Computed values

Within MACE-MPA-0 (machine-learned potential), a (0001)-oriented surface of rhombohedral LaY4 (R-3m) (film thickness 14.4 Å) is found to have a surface energy of 0.11 J/m².
The (010) surface of CaZnAs (C2/m) (4.2 Å film) was studied in DFT-LDA (remark: doubtful: it includes the strain energy of another functional's geometry), where its surface energy equals 0.80 J/m².
A (100)-oriented surface of tetragonal CaRhGa3 (I4mm) (film thickness 12.6 Å) was studied in GGA-PBEsol (remark: doubtful: the cell's symmetry or starting geometry may have kept it from a lower structure), where its surface energy equals 1.13 J/m².
A (010)-oriented surface of monoclinic ordered In0.6Al0.4P (C2/m) (film thickness 5.6 Å) was studied in r²SCAN, where its surface energy equals 0.67 J/m².
The (010) surface of In5P2Sb3 (Immm) (5.8 Å film) was studied in GGA-PBEsol, where its surface energy equals 0.36 J/m².
A (10-10)-oriented surface of trigonal ordered SrNi2Ge0.5Si0.5 (P-3m1) (film thickness 3.5 Å) was studied in PET-OMat-S (machine-learned potential), where its surface energy equals 1.43 J/m².
Within PET-OMat-S (machine-learned potential), the (001) surface of AuIn (Cmcm) (6.4 Å film) is found to have a surface energy of 0.62 J/m².
Within GGA-PBEsol, a (110)-oriented surface of inverse Heusler Mn2CoGe (F-43m) (film thickness 4.0 Å) (remark: doubtful: the run may have ended in a false, metastable or unconverged electronic or spin state) is found to have a surface energy of 2.25 J/m².
Within MACE-MPA-0 (machine-learned potential), a (110)-oriented surface of tetragonal CdO (I4/m) (film thickness 12.8 Å) is found to have a surface energy of 0.38 J/m². Experiment gives CdO (Fm-3m) a mean surface energy of 0.5 J/m² (rough surface enthalpy from heat of dissolution of powder, heat of solution calorimetry).
A (001)-oriented surface of monoclinic Pt7Ag5 (C2/m) (film thickness 6.9 Å) was studied in MACE-MPA-0 (machine-learned potential), where its surface energy equals 1.14 J/m².
The (10-10) surface of MgPdGa (P-62m) (8.5 Å film) was studied in HSE (remark: doubtful: it includes the strain energy of another functional's geometry), where its surface energy equals 1.09 J/m².
A (110)-oriented surface of orthorhombic ordered Hf0.5Ti0.5Se2 (Imma) (film thickness 5.2 Å) was studied in GAM (remark: doubtful: it includes the strain energy of another functional's geometry), where its surface energy equals 0.19 J/m².